Computed values

Formula & Symmetry & System & Functional & Cleavage energy [J/m2] \\
\hline
Pt2SSe3 & Cm, #8 & sheet, 2L & r²SCAN+D3(BJ) & 0.5 \\
Mg2BrI3 & Pm, #6 & sheet, 1 ML & LDA & 0.2 \\
HfZrSnSe6 & R3 & sheet, 2 layers & HSE06+D3 & 0.2 \\
BiSbSeTe2 & Cm, #8 & sheet, 1 ML & r²SCAN+D3(BJ) & 0.3 \\